Simulation summary

According to DFT-LDA, t-phase Hf0.5Zr0.5O2 (space group P42/nmc) with 3.12 cation% Ca and 6.25 cation% Ta (0 GPa, Zr15Hf14Ta2CaO64 quasirandom supercell, single configuration) (remark: not checked against measurements; the tetragonal cell is distorted, and is tetragonal only on average) has a mean optical permittivity of 5.41.
At the HSE06 hybrid DFT level, Ni_S in free-standing monolayer 1T-SnS2 (remark: the same atoms are lower as another defect; such values missed their lab check) shows a transition level above valence band (+1/0) of 1.68 eV, a transition level below conduction band (+1/0) of 0.84 eV, a transition level relative to the vacuum level (+1/0) of -5.76 eV, a transition level above valence band (0/-1) of 2.14 eV, a transition level below conduction band (0/-1) of 0.38 eV and a transition level relative to the vacuum level (0/-1) of -5.30 eV.
At the LAK on r2SCAN geometries level, the 12 Zn atoms in amorphous InGaZnO_x (In/Ga/Zn molar ratio 1/4/1) (undefected host, quenched structure no. 6) (remark: such values missed their lab check; a learned potential made the glass) shows a mean size of the quadrupole coupling C_Q of ⁶⁷Zn (over all) of 23.2 MHz, a mean size of the quadrupole coupling C_Q of ⁶⁷Zn (over the 9 bonded to 4 O) of 25.4 MHz and a mean size of the quadrupole coupling C_Q of ⁶⁷Zn (over the 3 bonded to 5 O) of 16.6 MHz.
At the r2SCAN+rVV10 level, the ligand transfer Cl* + Al(CH3)3 → CH3* + AlCl(CH3)2, which hands CH3 to a top Hf atom (originally bonded to 4 O and 3 Cl) on chlorinated (-111)-oriented slab of monoclinic HfO2 with 9.2 × 10¹⁴ chlorine atoms per cm² (surface area of 1.31 nm² per cell) (remark: not checked against measurements; a far lower form of the product probably exists; includes the strain of a crowded layer) shows a reaction energy (from the separated reactants to the separated products) of 0.29 eV, a reaction energy (from the separated reactants to the adsorbed products, before desorption) of -0.15 eV and a desorption energy of the gaseous product of 0.44 eV.
According to rev-vdW-DF2, dissociation of adsorbed NHNH into 2 adsorbed NH on Rh(100) has a N-N distance in the transition state (breaking bond) of 2.06 Å, a magnitude of the transition state's imaginary frequency (rigid slab) of 426 cm-1, a net Bader charge on the adsorbate in the transition state of -0.75 e and a zero-point correction to the forward barrier of -0.12 eV.
According to HSE06 on r2SCAN geometries, a Ga atom (bonded to 4 O; 3.33 Å from the defect) at interstitial H (charge -1; as a hydroxyl; nearest metals In at 2.5 Å, Ga at 2.6 Å, Ga at 2.6 Å, In at 3.0 Å and Ga at 3.2 Å) in amorphous In-Ga mixed oxide with a molar In-to-Ga ratio of 1:5 (remark: such values missed their lab check; a learned potential made the glass; metals trap two of the electrons, and in HSE06 such forms are almost never as stable as charge +1) has a quadrupole coupling C_Q of ⁷¹Ga of -21.0 MHz.
According to DFT (PBEsol), the Ru solute atom at the (110) surface of wolfram (W) (space group Im-3m, #229) ((5 4 -1) vicinal slab, no reconstruction, steps ∥ [1-11], terraces 11.6 Å across, 1 step-bound Ru adatom/8.2 Å of step) has a height above the unrelaxed step edge of -0.33 Å, an offset from the unrelaxed step edge towards the lower terrace of 2.42 Å and a shortest Ru-W distance of 2.41 Å.
According to transition-state theory with Eckart tunneling on ωB97M-V//ωB97X-D3(BJ), the gas-phase reaction Hf(MeCp)2(CH3)2 + Si(NH2)4 → Hf(MeCp)(CH3)2(NH2) + Si(NH2)3(cyclo[C(CH3)CHCHCHCH]) (second reactant: a molecular model of an amino group; surface modeled: silicon nitride) (remark: not checked against measurements; another of the model's groups binds in the highest saddle, which may lie too low) has a log10 of the reaction probability per collision (100 °C, high-pressure limit) of -31.5, a log10 of the reaction probability per collision (200 °C, high-pressure limit) of -26.3, a log10 of the reaction probability per collision (300 °C, high-pressure limit) of -23.0 and a log10 of the reaction probability per collision (400 °C, high-pressure limit) of -20.6.
At the r2SCAN meta-GGA level, silver at the coincidence-site-lattice interface between ruthenium (0001) and titanium (0001) (most stable site, one solute atom per 1.01 nm², matched at 16:13 surface cells, rotated by 13.9°, Ti strained by 2.2% and 2.2%) (remark: an idealized interface, with no sites tried inside the Ti; a lower structure may exist) shows a shortest Ag-Ru distance from the solute of 2.73 Å, a shortest Ag-Ti distance from the solute of 2.76 Å, a Hirshfeld magnetic moment of the Ag solute of 0.00 μB and a Voronoi volume of the Ag solute of 14.8 Å³.
According to r2SCAN+rVV10, a surface Ru atom (bonded to 2 H and 9 Ru; level with the adsorbate-free surface's top heavy atom; one of 3 alike) beside reacted Hf(NEtMe)4 (turned into C12H33HfN4 (with H from the slab, with no bond to the surface)) on H_fcc/Ru(0001) at θ_H = 1 (adsorption density 0.63 nm⁻²) (remark: other products may be lower) has a shortest bond length Ru-H of 1.88 Å, a longest bond length Ru-H of 1.89 Å, a shortest bond length Ru-Ru of 2.60 Å and a longest bond length Ru-Ru of 2.73 Å.
At the rev-vdW-DF2 level, the band of the umbrella of CH3 bonded to O (3 modes per cell) at the reacting site before the step O-H* + O-Hf(OMe)3* → (O)2Hf(OMe)2* + MeOH (earlier: Hf(OMe)4 monomer binds at O-H and loses OMe as MeOH) on a-SiO2 (4.1 OH/nm²) (in-plane cell area of 1.5 nm²) (remark: such values missed their lab check in r2SCAN+rVV10; one small patch, and a learned potential made the glass) shows a harmonic wavenumber (intensity-weighted mean) of 1425 cm-1.
At the HSE06 hybrid DFT level, a Si vacancy near the interface of HfO2/SiO2 on (110)-oriented Si (4.4 Å from interface 1 into the Si, upper (110) Si face in contact with SiO2, 4×Si bonds at the site, EF at Si valence-band top, chemical potential from Si) (remark: one site in one model; a nearby site is lower; a lower state of another sort isn't counted; not checked against measurements) shows a formation energy (charge +1) of 3.75 eV, a formation energy (charge 0) of 3.77 eV and a formation energy (charge -2) of 5.42 eV.